Crystal; Symmetry; System; Method; ε_∞ used in AMSET
Cu2BeGeTe4; I-4; -; perturbation theory (r²SCAN); 14.0
Hg2 Mo1 S2 Se6 W3; P-3m1; temperature: 600, bands: hse06, carriers: electrons, doping: 19; perturbation theory (r²SCAN); 13.9
ZrBr2; P63/mmc; temperature: 600, bands: hse06, carriers: electrons, doping: 19; perturbation theory (r²SCAN); 9.5
Au1 Bi1 Na2; Cmcm; temperature: 600, bands: hse06, carriers: electrons, doping: 19; perturbation theory (r²SCAN); 18.2